{"formula": "reaction Mo(N(CH3)2)2* + H* → Mo(N(CH3)2)* + HN(CH3)2* on Mo(111)", "xc": "r2SCAN+rVV10//rev-vdW-DF2", "remark": "this method puts whole depositions too far uphill", "ΔrE for separately adsorbed species [eV]": 0.77}
{"formula": "pristine Ru(0001)", "case": "reaction Hf(NMe2)4 → Hf(NMe2)3* + NMe2* (Hf(NMe2)4 = tetrakis(dimethylamido)hafnium) at a full inhibitor layer of methoxytrimethylsilane (bound by SiMe3(OMe) → SiC4H11O* + ½ H2; 2.5 per nm²), less one molecule per cell,, simulation cell cross-section 1.57 nm²", "xc": "rev-vdW-DF2//r2SCAN+rVV10", "remark": "not checked against measurements", "energy of the adsorbed products relative to the separated reactants [eV]": -0.63}